DFT results

## monoclinic Hf0.5Zr0.5O2, space group P21/c, in-plane lattice fixed to the polar phase's (111) plane at -1% biaxial strain, most stable orientation of this phase, one Hf16Zr16O64 special quasirandom structure
GGA-PBEsol results
remark: not checked against measurements; the monoclinic phase is strongly distorted
one third of the trace of the static dielectric tensor at fixed strain: 22.9
ε_zz(0) at fixed strain, z along the film normal, long axis ≈55° and twofold axis ≈55° from z, z within its acute angle: 21.5
one third of the trace of the optical dielectric tensor: 5.11
lowest principal static dielectric constant at constant strain: 16.5
ε_2^S (static, ε_1^S ≤ ε_2^S ≤ ε_3^S, principal values): 22.4
greatest principal value of the static relative permittivity tensor at zero strain change: 29.8